First-principles data

Sn8IrW7O32 (space group P1) | DFT (r2SCAN) | density 7.55 g/cm³ | energy above competing phases 131 meV/atom | cohesive energy 5.64 eV/atom
tetragonal Zr3SiO8 (space group I-42m, tetragonal) | r²SCAN+rVV10 | density 5.57 g/cm³ | energy above competing phases 38 meV/atom | cohesive energy 7.40 eV/atom
rhombohedral Er2Rh3Ge (space group R-3m, rhombohedral) | DFT (r2SCAN) | density 11.49 g/cm³ | energy above competing phases -12 meV/atom | states at Fermi level 0.52 per eV per atom
tetragonal BiOS (space group I4/mmm, tetragonal) | rev-vdW-DF2 | density 7.49 g/cm³ | energy above competing phases 41 meV/atom
tetragonal Ba3Ta2O7 (space group I4/mmm, tetragonal) | hybrid DFT (HSE06) | density 8.20 g/cm³ | energy above competing phases 90 meV/atom
telluronevskite (Bi3TeSe2) (space group P-3m1, trigonal) | r²SCAN+D4 | density 7.90 g/cm³ | energy above competing phases 3 meV/atom | states at Fermi level 0.05 per eV per atom
monoclinic Gd3InTa12O36 (space group Cm, monoclinic) | DFT (r2SCAN) | density 8.56 g/cm³ | energy above competing phases 18 meV/atom | cohesive energy 7.25 eV/atom
monoclinic zirconium(IV) nitride (Zr3N4) (space group C2/m, monoclinic), no spin | DFT (r2SCAN) | density 5.75 g/cm³ | cohesive energy 6.97 eV/atom [measured: Zr3N4 (cubic (c-Zr3N4), I-43d): density = 7.15 g/cm³]
MgZr3N4 (space group I4/mmm) | DFT (PBEsol) | density 6.41 g/cm³ | energy above competing phases 12 meV/atom | states at Fermi level 0.22 per eV per atom
triclinic PdB12S11O54 (space group P1, triclinic) | r²SCAN+rVV10 | density 2.94 g/cm³ | cohesive energy 5.11 eV/atom
tetragonal tungsten disilicide | DFT (r2SCAN) | density 9.91 g/cm³ | energy above competing phases -99 meV/atom | cohesive energy 6.08 eV/atom | states at Fermi level 0.06 per eV per atom [measured: density = 9.88 g/cm³ (tetragonal MoSi2 type)]
cubic sodium selenoantimonate (space group I-43m, cubic) | r²SCAN+rVV10 | density 4.12 g/cm³ | energy above competing phases 0 meV/atom | cohesive energy 3.00 eV/atom
trigonal Fe8PtGa7Te8O48 (space group P312, trigonal) | hybrid DFT (HSE06) | density 6.33 g/cm³ | energy above competing phases 77 meV/atom
triclinic SbTe2Se6 (space group P-1, triclinic) | r²SCAN+rVV10 | density 5.00 g/cm³ | energy above competing phases 68 meV/atom | cohesive energy 2.69 eV/atom
monoclinic OsPtSb6 (space group C2/m, monoclinic) | r²SCAN+rVV10 | density 9.09 g/cm³ | energy above competing phases -36 meV/atom | cohesive energy 4.20 eV/atom
monoclinic LaYSc2Te6 (space group P21/m, monoclinic) | r²SCAN+rVV10 | density 5.82 g/cm³ | cohesive energy 4.81 eV/atom
rhombohedral BiGeTe3 (space group R-3, rhombohedral) | vdW-DF-cx | density 6.76 g/cm³ | energy above competing phases 15 meV/atom
SiAs4Te7 (space group P-3m1) | r²SCAN+D4 | density 6.14 g/cm³ | energy above competing phases 80 meV/atom
ZrTaSi (space group Pnma) | DFT (r2SCAN) | density 9.27 g/cm³ | energy above competing phases -44 meV/atom | cohesive energy 6.89 eV/atom | states at Fermi level 0.53 per eV per atom
Ti2SiC MAX phase | r²SCAN+rVV10 | density 4.41 g/cm³ | energy above competing phases 34 meV/atom | cohesive energy 6.48 eV/atom | states at Fermi level 0.38 per eV per atom
EuY (space group P-3m1) | DFT (r2SCAN) | density 5.43 g/cm³ | energy above competing phases 18 meV/atom | cohesive energy 3.13 eV/atom | states at Fermi level 0.63 per eV per atom
hexagonal ErCu4Al (space group P-6m2, hexagonal) | DFT (r2SCAN) | density 8.30 g/cm³ | energy above competing phases 76 meV/atom | states at Fermi level 0.57 per eV per atom
triclinic MnAl31O48 (space group P1, triclinic) | DFT (r2SCAN) | density 4.03 g/cm³ | energy above competing phases 9 meV/atom | cohesive energy 6.40 eV/atom
orthorhombic Ra3LaMn2O8 (space group Amm2, orthorhombic) | DFT (r2SCAN) | density 8.12 g/cm³ | energy above competing phases 39 meV/atom | cohesive energy 5.39 eV/atom | states at Fermi level 0.04 per eV per atom
tetragonal Hf2Ni2Sn (space group P42/mnm, tetragonal) | DFT (r2SCAN) | density 11.86 g/cm³ | cohesive energy 5.64 eV/atom | states at Fermi level 0.43 per eV per atom
rhombohedral ScGa(BO3)2 (space group R-3, rhombohedral) | DFT (r2SCAN) | density 4.16 g/cm³ | energy above competing phases 0 meV/atom | cohesive energy 6.44 eV/atom
TaGa (space group P4/mmm) | r²SCAN+rVV10 | density 12.90 g/cm³ | energy above competing phases 171 meV/atom | cohesive energy 5.86 eV/atom | states at Fermi level 0.40 per eV per atom
fcc lanthanum, no spin | DFT (r2SCAN) | density 6.25 g/cm³ | cohesive energy 3.92 eV/atom | states at Fermi level 1.967 per eV per atom [measured: La (ccp, Fm-3m): density = 6.19 g/cm³ (298 K); La (hexagonal, P63/mmc): cohesive energy = 4.47 eV per atom]
monoclinic Be8Si8Sb15Se (space group C2, monoclinic) | HSEsol | density 4.85 g/cm³ | energy above competing phases 98 meV/atom
MnCuGa (space group P63/mmc) | DFT (r2SCAN) | density 7.57 g/cm³ | energy above competing phases -2 meV/atom | cohesive energy 3.51 eV/atom | states at Fermi level 0.28 per eV per atom
monoclinic RbAg3Sb2 (space group C2/m, monoclinic) | DFT (r2SCAN) | density 6.74 g/cm³ | energy above competing phases 33 meV/atom | cohesive energy 2.59 eV/atom | states at Fermi level 0.31 per eV per atom
Y2Zr3Si4 (space group P41212) | r²SCAN+rVV10 | density 5.19 g/cm³ | energy above competing phases -25 meV/atom | cohesive energy 6.06 eV/atom | states at Fermi level 0.64 per eV per atom